Simulation summary

Crystal  Symmetry  System  Functional  Remark  Surface energy γ [J m⁻²]
ε-Ag3Sn  Pmmn  (100) surface, 7.3 Å film  r²SCAN+rVV10  doubtful: it includes the strain energy of another functional's geometry  1.0
IrPtSi2 (010) surface  P21/m  3.5 Å slab  DFT-LDA  doubtful: it includes the strain energy of another functional's geometry  1.9